We ran PET-OMat-S (machine-learned potential) on Co3PtS2Sn in R-3m (under uniaxial strain of +1.6% in the [0001] direction, other dimensions fixed) and found that its strain energy per atom is 2.389 meV atom⁻¹ and its uniaxial stress (tension positive) is 3.086 GPa.
We ran PBEsol on Mg3B2O6 in Pnnm (-1.5% biaxial strain in the (010) plane) and found that its strain energy per atom is 4.636 meV atom⁻¹ and its avg. in-plane stress (+ = tension) is -5.060 GPa.
We ran Stillinger-Weber (force field) on Cd2SSe in Cm (+1% biaxial strain parallel to (100), zero out-of-plane strain) and found that its strain energy per atom is 2.214 meV atom⁻¹ and its avg. in-plane stress (+ = tension) is 1.331 GPa.
We ran LDA on Al4Ga4NP7 in Cm (applied [001]–[010] shear of +1.2%) and found that its strain energy per atom is 0.473 meV atom⁻¹ and its shear component of the stress tensor is 0.679 GPa.
We ran MACE-MPA-0 (machine-learned potential) on Al2InN3 in Cmc21 (-1.5% (001) biaxial strain) and found that its strain energy per atom is 6.973 meV atom⁻¹ and its avg. in-plane stress (+ = tension) is -6.274 GPa.
When Pb2WMoO8 in I-4 (+1.5% biaxial strain in the (100) plane) is calculated with PET-OMat-S (machine-learned potential), the strain energy per atom is 1.609 meV atom⁻¹ and the avg. in-plane stress (+ = tension) is 1.058 GPa.
We ran PET-MAD-S 1.6 (machine-learned potential) on CN3Nb2Sc2 in R-3m (-1% (0001) biaxial strain) and found that its strain energy per atom is 3.312 meV atom⁻¹ and its avg. in-plane stress (+ = tension) is -4.690 GPa.
We ran GFN1-xTB (tight binding) on Ti4CN3 in Cmmm (+2.4% uniaxial strain along [001]) and found that its strain energy per atom is 5.046 meV atom⁻¹ and its uniaxial stress (tension positive) is 6.566 GPa.
When MoW in R3 (under uniaxial strain of +1% in the [1-100] direction, other dimensions fixed) is calculated with EAM (force field), the strain energy per atom is 2.269 meV atom⁻¹ and the uniaxial stress (tension positive) is 4.381 GPa.
We ran PW91 on AsCd2Cl in P3m1 (under uniaxial strain of -1% in the [0001] direction) and found that its strain energy per atom is 0.226 meV atom⁻¹ and its uniaxial stress (tension positive) is -0.213 GPa.
When WGe2SiO8 in Immm (+2.4% biaxial strain in the (001) plane) is calculated with PET-MAD-S 1.6 (machine-learned potential), the strain energy per atom is 20.51 meV atom⁻¹ and the avg. in-plane stress (+ = tension) is 13.47 GPa.
We ran PET-OMAD-S (machine-learned potential) on GaInO4Zn in R3m (-1% (0001) biaxial strain) and found that its strain energy per atom is 2.054 meV atom⁻¹ and its avg. in-plane stress (+ = tension) is -2.814 GPa.